DFT results

With DFT (r2SCAN), we obtain for CuPd2Sc (P4/mmm) an abs. cross section per particle volume (small sphere in water, 400–700 nm) of 9.9 μm²/μm³ and an abs. cross section per particle volume (small sphere in water, 700–1350 nm) of 2.7 μm²/μm³. Calculations on Zn4Ho8Ba5O21 (I4/m) with DFT (r2SCAN) yield a basal-plane hole effective mass of 5.3 mₑ and a c-axis hole effective mass of 0.60 mₑ. With r²SCAN+rVV10, we obtain for NaTl3Sb2Te6 (C2/m) a Tl 6s contribution to N(E_F) in states per eV per Tl atom of 0.29, a Tl 6p contribution to N(E_F) in states per eV per Tl atom of 0.071, a Sb 5s contribution to N(E_F) in states per eV per Sb atom of 0.14, a Sb 5p contribution to N(E_F) in states per eV per Sb atom of 0.12, a Te 5s contribution to N(E_F) in states per eV per Te atom of 0.009 and a Te 5p contribution to N(E_F) in states per eV per Te atom of 0.58. Calculations on SrOs2P2 (I4/mmm) with DFT (r2SCAN) yield a reflectivity at 450 nm of 38 %, a reflectivity at 550 nm of 32 %, a reflectivity at 633 nm of 42 % and a reflectivity at 650 nm of 44 %. With DFT (r2SCAN), we obtain for CoVTi (Amm2) a worst-axis resistivity scaling figure of merit ρ_0 × λ of 33.4 ×10⁻¹⁶ Ω m². Calculations on KTl3In2I6 (C2/m) with r²SCAN+rVV10 yield an electron effective mass at 16° from the c axis of 0.33 mₑ, a m_e* along b of 0.37 mₑ and an effective mass of electrons at an angle of 16° to the normal of the (100) plane of 0.40 mₑ. Calculations on K3Cu2MnCl9 (P-3m1) with r²SCAN+U yield a shortest Cu–Cl bond length of 2.41 Å, a shortest Mn–Cl bond length of 2.46 Å and a shortest K–Cl bond length of 3.41 Å. Calculations on defect pyrochlore Fe2CsF6 (Pnma) with r²SCAN+U yield a rigidity modulus of 26.1 GPa, a Young's modulus (Y) of 64.6 GPa, a negative ratio of transverse to axial strain of 0.24, a theoretical density of 4.24 g/cc, a K of 39.4 GPa and a universal anisotropy of 0.34.